optB88-vdW//rev-vdW-DF2 gives I transfer from adsorbed SiHI to the Mo/Si-terminated tetragonal MoSi$_2$(110) surface to give SiH* and I* (remark: not checked against measurements) a reaction energy with each species adsorbed separately of -0.49 eV.
RPBE//r²SCAN+rVV10 gives the etch step (*Si)2(*SiBr)SiBr + Br2(g) → (*Si)2SiBr2 + *SiBr2 (Br2 breaking the Si-Si dimer bond) on mono-Br-terminated Si(100)-(2×1) (one Br bonded to each dimer atom) (simulation cell with a 1.18 nm² cross-section parallel to the surface) (remark: r2SCAN+rVV10 missed its lab check on barriers; a lower path may exist) an E$_a$ from the adsorbed state of 1.59 eV, a ΔE$_{TS}$ (relative to the separated reactants) of 1.71 eV and an overall activation barrier (maximum energy increase from any state to a subsequent one) of 2.15 eV.
PBE0-D3(BJ)/SMD//B3LYP-D4 with no outer waters and a literature proton hydration energy predicts that [Bi(OH)2(H2O)4]⁺(aq) ⇌ [Bi(OH)3](aq) + 3 H2O + H⁺(aq) (remark: the same calculation in ωB97M-V/SMD missed its lab check; the method's mean absolute error on like measurements is 4.1 log units) has an acid dissociation constant (pKa) at 25 °C of 0.2.
binary-encounter-Bethe (BEB) theory on Hartree-Fock orbitals with an ωB97M-V threshold predicts that gaseous SiHClBr2 (name: dibromochlorosilane) (remark: not checked against measurements) has a total electron ionization cross section at 100 eV of 12.7 Å², a total electron ionization cross section at 200 eV of 9.63 Å², a total electron ionization cross section at 500 eV of 5.42 Å² and a total electron ionization cross section at 1000 eV of 3.23 Å².